Compound & Functional & 200 °C forward rate constant, log10(k/s⁻¹) & 300 °C forward rate constant, log10(k/s⁻¹) & 400 °C forward rate constant, log10(k/s⁻¹) & 300 °C reverse rate constant per site at unit coverages, log10(k/s⁻¹) & log10 of the reaction probability per gas-surface collision at 300 °C \\
\hline
the reaction cyclo[C(CH2)CHCHCHCH]* → cyclo[C(CH)CHCHCHCH]* + H* on Rh(100) & harmonic transition-state theory on RPBE//rev-vdW-DF2 & 3.9 & 5.4 & 6.6 & 8.0 & 0.0 \\